The Y_Zr–N_O center in monoclinic ZrO2 (space group P21/c) (charge +3, spin 1/2, on the O site with 3 Zr at a mean 2.09 Å, about C1 symmetry, nucleus: Zr with 7 O at 2.02 to 2.31 Å and 1 N at 2.62 Å, 2.62 Å from the atom with the most spin) was studied in r2SCAN on HSE06 geometries (remark: the isotropic part lacks core polarization; in a test radical the isotropic part was over 25% off the all-electron value), where its anisotropic component (A∥ − A_iso)/2 of the ⁹¹Zr hyperfine tensor equals -1.04 MHz. Within r2SCAN+rVV10, AlMe2(OiPr) adsorbed on Si(100)-(2×1), with one NH2 and one H on each dimer, and every NH2 on the same side of the row (coverage 0.85 per nm², intact) (remark: not checked against measurements; counts from the monomer, though the vapour can be largely dimers) is found to have an E_slab+ads − E_slab − E_ads,free of -1.58 eV. Within harmonic transition-state theory on optB88-vdW//rev-vdW-DF2, the reaction Hf(MeCp)N* → Hf(MeCp)* + N* on Hf/N-terminated HfN(100) (remark: the same calculation in rev-vdW-DF2 missed its lab check on barriers; the saddle has no imaginary mode on a rigid slab) is found to have a log10(kf/s⁻¹) at 200 °C of -15.8, a log10(kf/s⁻¹) at 300 °C of -10.9, a log10(kf/s⁻¹) at 400 °C of -7.4 and a log10(k_rev/s⁻¹) at 300 °C, per site at unit coverages of 10.7. Within r2SCAN+rVV10//rev-vdW-DF2, the reaction NiCp2* → Ni(cyclo[CCHCHCHCH])(Cp)* + H* on Ni/Si-terminated NiSi(111) precovered with 3.9 I per nm² (slab area 1.54 × 10⁻¹⁴ cm² per cell) (remark: the same calculation in rev-vdW-DF2 missed its lab check on clean surfaces' barriers; any barrier to entering the layer is left out) is found to have a transition-state energy referenced to the vapor-phase reactant of -0.40 eV. An In atom (bonded to 6 O; 3.76 Å from the defect) at interstitial H (charge +1; as a hydroxyl; nearest metals Zn at 2.4 Å, Zn at 2.5 Å, In at 2.6 Å, Zn at 2.6 Å and Zn at 3.0 Å) in amorphous In-Zn mixed oxide with a molar In-to-Zn ratio of 2:1 was studied in HSE06 on r2SCAN geometries (remark: such values missed their lab check, which had only other elements; a learned potential made the glass), where its indium-115 quadrupolar coupling C_Q equals 57 MHz. Within r2SCAN-D4//ωB97X-D3(BJ), the gas-phase proton-transfer reaction W(CH3)6 + CH3OH → W(CH3O)(CH3)5 + CH4 (remark: the same calculation in ωB97M-V missed its lab check on activation energies) is found to have a singlet TS enthalpy relative to isolated reactants (T = 298 K) of 27.1 kJ/mol. Within optB88-vdW//rev-vdW-DF2, CH3/Al-terminated θ-CuAl2(001) with 3.3 dmap nm⁻² preadsorbed (1.83 nm² cell, dmap: 1-dimethylamino-2-propoxide) (remark: the same calculation in rev-vdW-DF2 missed its lab check on clean surfaces) is found to have a chemisorption or physisorption energy (negative if bound) of -2.32 eV. C2/m β-Ga2O3 with 8.33% Re-for-Ga substitution (3.2×10²¹ dopants per cm³) (periodically repeated neutral dopants, site with 6 O neighbors, r2SCAN lattice constants of the pristine host, no SOC) was studied in DFT (r2SCAN) (remark: the same calculation in HSE06 missed its lab check; dopant states pin the Fermi level, so the carrier count is an estimate), where its Burstein–Moss shift ΔEBM (undoped host, rigid bands, same electron concentration) equals 0.664 eV, its optical mass for the same number of electrons added to the frozen bands of the undoped host equals 0.359 m_e and its bare plasma energy for the same number of electrons in the rigid bands of the undoped host equals 1.26 eV. Within DFT (r2SCAN), the Nb_Hf–Ba_Hf center in monoclinic HfO2 (space group P21/c) (defect charge of -1) (remark: such values missed their lab check) is found to have an O 1s initial-state CLS (binding-energy scale, perfect-crystal reference) of one atom at a distance of 4.1 Å from the defect centre of -0.69 eV and an O 1s initial-state CLS (binding-energy scale, perfect-crystal reference) of one atom at a distance of 5.8 Å from the defect centre of -0.50 eV. The reaction H2S(g) → SH* + H* (dissociative adsorption; SH goes to the Ga atom and H to the P atom) at the two atoms of one dimer (bare Ga and bare P) on clean GaP(001)-2×4 with mixed dimers (2.36 nm² cell) was studied in r2SCAN+rVV10 (remark: charges from the smooth valence density), where its effective Bader charge at the TS geometry of the Ga atom taking part in the reaction equals 0.51 e, its effective Bader charge at the TS geometry of the P atom taking part in the reaction equals -0.75 e, its effective Bader charge at the TS geometry of the S atom taking part in the reaction equals -0.27 e and its effective Bader charge at the TS geometry of the H atom taking part in the reaction equals 0.16 e. A recoiling In atom in InGaAs2 (CuAu-ordered zinc blende structure, bonded to 4 As, 144-atom cell at 0 K, kicked along [0.59 -0.24 1], 47° from pointing at a bonded neighbour, on a line that passes 1.1 Å from the As atom 4.7 Å ahead, one trajectory after a recoil of 13.1 eV) was studied in r2SCAN molecular dynamics, where its ΔE_pot at 76.1 fs (relative to the pristine crystal) equals 7.27 eV, its ΔE_pot at 111.08 fs (relative to the pristine crystal) equals 7.94 eV, its ΔE_pot at 169.88 fs (relative to the pristine crystal) equals 9.78 eV, its ΔE_pot at 252.38 fs (relative to the pristine crystal) equals 9.08 eV, its ΔE_pot at 376.92 fs (relative to the pristine crystal) equals 7.75 eV and its ΔE_pot at 556.92 fs (relative to the pristine crystal) equals 8.12 eV. Within DFT (PBEsol), a single Cr adatom on Ru(10-10) is found to have an adatom–Ru bond length (shortest) at the most stable site of 2.48 Å, a height above the topmost atom of the clean surface at the most stable adsorption site of 1.40 Å, a Bader partial charge at the energetically preferred site of 0.61 e and an adatom spin moment magnitude (Hirshfeld) at the preferred adsorption site of 2.92 Bohr magnetons. interstitial H at the coincidence interface of tetragonal MoSi2(110) with N-terminated WC-type TaN(0001) (one solute atom per 0.71 nm², matched at 4:9 surface cells, rotated by 0.1°, TaN strained by 2.8% and 2.5%) was studied in DFT (PBEsol) (remark: the same calculation in r2SCAN missed its lab check; an idealized interface, with no sites tried inside the TaN; the fracture surfaces are metastable), where its free-surface minus interface segregation energy per solute atom (Rice-Wang, negative = embrittling), with the solute on the MoSi2 fracture surface equals -0.47 eV. A surface Si atom (bonded to 3 N, and to Cl of the adsorbate; 0.3 Å below the adsorbate-free surface's top heavy atom; one of 2 alike) beside intact adsorbed SiHCl3 on bare β-Si3N4(0001) (coverage 0.67 per nm²) was studied in r2SCAN ΔSCF on r2SCAN+rVV10 geometries (remark: its lab check passed, but had no case like this; the surface is metastable, as it has a lower form; at best metastable, as a reacted form is lower), where its Si 2p3/2 binding energy (referenced to the vacuum level of the adsorbate-free surface, calibrated to one measured line) equals 107.07 eV, its Si 2p3/2 relative binding energy (substrate line set to zero) equals 0.26 eV, its initial-state contribution to the substrate-referenced silicon 2p3/2 binding-energy shift equals 0.28 eV and its relaxation contribution to the Si 2p3/2 chemical shift with respect to the substrate peak equals -0.02 eV. Within DD-PBE0 on HSE06 geometries, the Va_C–Ge_C center in cubic diamond (C) (charge 0, spin 1, about D3d symmetry, nucleus: Ge with 6 C at 2.02 to 2.03 Å, part of the defect, 2.02 Å from the atom with the most spin) is found to have a CQ(⁷³Ge) of -14.3 MHz and a ∫(ρ↑ − ρ↓) dV over the atom's Voronoi cell of -0.009 electrons. Within ωB97M-V//ωB97X-D3(BJ), the gas-phase dissociation AsMe2(NEt2)⁺ → AsMe2 + NEt2⁺ (rearranged) (remark: not checked against measurements) is found to have a 0 K dissociation energy of 0.28 eV. Within r2SCAN+rVV10//rev-vdW-DF2, adsorbed C2H5 on Rh(111) bearing 1.3 preadsorbed 1,1,1,5,5,5-hexafluoroacetylacetonate (hfac) groups per nm² (1.57 nm² cell, hfac: hexafluoroacetylacetonate) (remark: the same calculation in rev-vdW-DF2 missed its lab check on clean surfaces; the slab's lower magnetic state isn't used) is found to have a formation energy (reference species: CH4(g), H2(g)) of 0.76 eV. Within r2SCAN+rVV10, layered hexagonal (held flat) AlN with Mg on 16.7% of the cation sites and Zr on 16.7% of the cation sites (clamped to the wurtzite phase's (0001) plane at 0% biaxial strain, one quasi-random Al32Mg8Zr8N48 cell) is found to have a V per cation of 20.69 Å³, a lattice parameter ratio c/a of 1.401 and an in-plane film stress, averaged over the two in-plane directions (tensile > 0) of -24.7 GPa. Within r2SCAN on HSE06 geometries, the Li_Zn–Al_Zn center in monoclinic InGaZnO4 (space group P2/m) (Ga and Zn ordered in rows, charge +1, spin 1/2, about C1 symmetry, nucleus: Ga with 5 O at 1.87 to 2.12 Å, 1.92 Å from the atom with the most spin) (remark: the isotropic part lacks core polarization; in a test radical the isotropic part was over 25% off the all-electron value) is found to have an isotropic hyperfine parameter a(⁶⁹Ga) of -79.5 MHz and an axial hyperfine coupling constant b of ⁶⁹Ga (with A∥ = a + 2b) of -1.52 MHz. The reaction Ni(CO)4 → Ni(CO)3* + CO* (dissociative adsorption) on clean tungsten (110) surface (slab model with a 1.13 nm² lateral cell) was studied in RPBE//r2SCAN+rVV10 (remark: not checked against measurements), where its adsorption energy before reaction (negative if bound) equals -2.61 eV, its reaction energy with the separated reactants as the zero of energy, to the product equals -2.54 eV and its energy of reaction from isolated reactants to product, at the best site identified equals -2.92 eV. Within DD-PBE0 on HSE06 geometries, the Be_Si–Al_Si center in 4H-SiC (4H polytype, charge -1, spin 1, on the hexagonal site of Si and the hexagonal site of Si, about C1 symmetry, nucleus: Si with 4 C at 1.84 to 1.90 Å, 1.87 Å from the atom with the most spin) (remark: the ground state is unsure; the isotropic part lacks core polarization) is found to have an isotropic HFCC of ²⁹Si of 11.7 MHz and an anisotropic ²⁹Si hyperfine constant b (A∥ = a + 2b) of -0.48 MHz. Within ωB97X-D3(BJ), the product complex of the gas-phase protolysis Mo((CH3)3CN)2(N(CH3)2)2 + H2O2 → Mo((CH3)3CN)2(N(CH3)2)(OOH) + HN(CH3)2 (total electron spin 0) is found to have a H-N internuclear distance for the bond formed in going from reactants to products of 1.02 Å and a H–N Mayer BO (bond made in the reaction) of 0.93. Within optB88-vdW//rev-vdW-DF2, atomic H adsorbed on Ni-terminated δ-Ni2Si(100) (axes b < a < c) precovered with 13.4 Si per nm² (1.05 nm² cell) (remark: the same calculation in rev-vdW-DF2 missed its lab check on clean surfaces; the surface itself rearranges) is found to have an E_form (ref. H2(g)) of -0.63 eV and a coverage-induced change in adsorption energy from the clean surface (positive if weaker) of -0.42 eV. The K_i–C_O center in alpha-quartz SiO2 (μ_tot(q = +3) = 0 μB, μ_tot(q = +2) = 1 μB) was studied in DD-r2SCAN (remark: it has rearranged away from the named sites; the same atoms are lower as another defect; the pair isn't bound at some charges; an unsure charge correction; one vibration describes it poorly; such barriers missed their lab check, and real ones can be far lower), where its classical hole-capture energy barrier from the crossing of the configuration-coordinate curves, initial charge +2 equals 0.00 eV and its Marcus activation energy for hole capture by the defect in charge state +2 equals 0.00 eV. Within r2SCAN with a full core hole, an O atom (neighbours Ga at 1.87 Å (which has 4 O), Ga at 1.88 Å (4 O), Ga at 2.07 Å (5 O)) in amorphous Ga-Zn oxide (Ga:Zn = 1:1) (defect-free, quenched sample 4, 1 eV broadening, energy scale calibrated to ZnO's measured peak) (remark: not checked against measurements; a learned potential made the glass) is found to have a peak photoabsorption cross section in the single-peaked O K-edge spectrum of 1.68 Mb. The Ta_Cu–F_Cu defect pair in cubic Cu (space group Fm-3m) (supercell of 108 sites, relaxed pair distance 4.44 Å, unrelaxed 4.37 Å, 1 shared host neighbour) was studied in DFT (r2SCAN), where its change in relaxation volume upon pair formation equals 0.0 Å³, its largest shift in position of any host atom equals 0.07 Å, its Bader charge on Ta equals 1.17 e, its nearest Ta–Cu separation equals 2.57 Å, its off-centre shift of tantalum relative to its lattice site equals 0.01 Å and its Bader charge on F equals -0.75 e. near-interfacial V_O in an amorphous La2O3/SiO2 bilayer, both layers amorphous (distance to interface 1 = 3.1 Å, in a-La2O3, La coordination number 4) was studied in HISS (remark: one site in one model; a charge may be bound only by the small cell; the same calculation in HSE06 missed its lab check), where its disproportionation energy U_eff for 2 D^q → D^(q+1) + D^(q−1), q = 0 equals 0.31 eV. An In atom (bonded to 5 O; 3.61 Å from the defect) at an O vacancy holding one H (charge +1; as H on metal; the missing O was bonded to 2 Ga; nearest metals Ga at 1.8 Å, Ga at 2.4 Å, Zn at 2.7 Å, Ga at 2.9 Å and Zn at 3.0 Å) in amorphous In-Ga-Zn-O (In:Ga:Zn = 1:4:1) was studied in LAK on r2SCAN geometries (remark: such values missed their lab check, which had only other elements; a learned potential made the glass), where its indium-115 quadrupolar coupling C_Q equals 135 MHz. Within ωB97M-V/SMD//B3LYP-D4 with no outer waters, the aqueous conversion of [MoO(C3H2O4)(H2O)3] (distorted octahedral, singlet, ligand bound by 2 carboxyl O) to [Mo(C3H2O4)(OH)2(H2O)2] (octahedral, triplet, ligand bound by 2 carboxyl O) (balanced by liquid water; ligand, in any protonation state: malonate) (remark: not checked against measurements) is found to have a standard ΔG at 25 °C of 9.5 kJ/mol. Within harmonic transition-state theory on optB88-vdW//rev-vdW-DF2, *CH3CH2CH → *CH3CH2C + *H over Ir(100) (remark: the same calculation in rev-vdW-DF2 missed its lab check on barriers) is found to have a log10(kf/s⁻¹) at 200 °C of 11.7, a log10(kf/s⁻¹) at 300 °C of 11.9, a log10(kf/s⁻¹) at 400 °C of 12.1 and a log10(k_rev/s⁻¹) at 300 °C, per site at unit coverages of 4.6. Within hybrid DFT (HSE06), W on Zn's site in Zn2SnO4 (space group P4122) (on the 4a site with 6 O neighbours at a mean 2.13 Å) (remark: a lower state may be missing) is found to have a zero-phonon energy for electron capture at a centre of charge +4 of 1.95 eV, a relaxation energy E_rel (electron capture, initial charge +4) of 0.90 eV, an average phonon energy for electron capture in charge state +4 of 74 meV, a lower limit on the Huang–Rhys factor for electron capture by a center of charge +4 of 12.3, a configuration-coordinate crossing-point barrier for electron capture by the +4 charge state of 0.30 eV and a free-to-bound emission peak (radiative electron capture, initial q = +4) of 1.04 eV. A freestanding NW (wire axis ∥ [100], D = 0.47 nm) of tetragonal Os2Al3 (space group I4/mmm) (4-atom Al2Os2 repeat unit) was studied in DFT (r2SCAN) (remark: the relaxation wasn't fully converged; magnetic here, unlike the bulk, perhaps spuriously), where its maximum magnetic moment per atomic site equals 0.72 Bohr magnetons, its minimum atomic magnetic moment m_min (negative when opposite to the largest moment) equals -0.02 Bohr magnetons and its summed site magnetic moments Σm_i per 4-atom cell equals 1.40 Bohr magnetons.